Sr2MgNi3Ge4 in P-4m2
functional: r2SCAN
nearest neighbours (Ni–Ge): 2.42 Å
nearest neighbours (Mg–Ge): 2.60 Å
nearest neighbours (Sr–Ge): 3.21 Å

C₈H₅N₅ in P1̄, no. 2
functional: r2SCAN+rVV10
nearest neighbours (C–H): 1.08 Å
nearest neighbours (C–N): 1.15 Å

MoVLiF₆ in P3̄1c, no. 163
functional: r2SCAN+U
nearest neighbours (Li–F): 2.01 Å
nearest neighbours (V–F): 2.07 Å
nearest neighbours (Mo–F): 2.08 Å

TiCrY₂O₆ in P2₁/c, no. 14
functional: r2SCAN+U
nearest neighbours (Cr–O): 1.98 Å
nearest neighbours (Ti–O): 2.00 Å
nearest neighbours (Y–O): 2.24 Å

C₁₄H₁₄Cl₂N₂O₄ in P1̄, no. 2
functional: r2SCAN+rVV10
nearest neighbours (H–N): 1.02 Å
nearest neighbours (C–H): 1.08 Å
nearest neighbours (C–O): 1.21 Å
nearest neighbours (C–C): 1.39 Å
nearest neighbours (C–Cl): 1.77 Å

NiTa₂TeSe₄ in Cmcm, no. 63
functional: r2SCAN+rVV10
nearest neighbours (Ni–Se): 2.33 Å
nearest neighbours (Ni–Te): 2.51 Å
nearest neighbours (Ta–Se): 2.55 Å

MnPd2Cu5 in Pbam
functional: r2SCAN
nearest neighbours (Cu–Cu): 2.58 Å
nearest neighbours (Pd–Cu): 2.59 Å
nearest neighbours (Mn–Pd): 2.63 Å

Cs₈Sb₂Po in Immm, no. 71
functional: r2SCAN+rVV10
nearest neighbours (Cs–Sb): 3.85 Å
nearest neighbours (Cs–Po): 3.86 Å
nearest neighbours (Cs–Cs): 3.89 Å

ytterbium in P6₃/mmc, no. 194
functional: r2SCAN
nearest neighbours (Yb–Yb): 3.66 Å

BaTeF in C2/m, no. 12
functional: r2SCAN+rVV10
nearest neighbours (Ba–F): 2.69 Å
nearest neighbours (Te–Te): 2.73 Å

V₅Ta₅Si₆ in Amm2, no. 38
functional: r2SCAN
nearest neighbours (V–V): 2.45 Å
nearest neighbours (V–Si): 2.49 Å
nearest neighbours (Ta–Si): 2.57 Å

TaVBr6 in P-31m
functional: r2SCAN+U+rVV10
nearest neighbours (Ta–Br): 2.57 Å
nearest neighbours (V–Br): 2.62 Å

C10H13NO4 in P-1
functional: r2SCAN+rVV10
nearest neighbours (H–N): 1.03 Å
nearest neighbours (C–H): 1.08 Å
nearest neighbours (C–O): 1.21 Å
nearest neighbours (C–N): 1.33 Å
nearest neighbours (C–C): 1.35 Å

TiAsO₄F in C2/c, no. 15
functional: r2SCAN
nearest neighbours (As–O): 1.67 Å
nearest neighbours (Ti–O): 1.90 Å
nearest neighbours (Ti–F): 1.96 Å

Al₁₆Mg₁₃ in I4̄3m, no. 217
functional: r2SCAN
nearest neighbours (Al–Al): 2.64 Å
nearest neighbours (Mg–Al): 2.91 Å

AuBaI₆ in P1̄, no. 2
functional: r2SCAN+rVV10
nearest neighbours (Au–I): 2.65 Å
nearest neighbours (I–I): 3.24 Å
nearest neighbours (Ba–I): 3.59 Å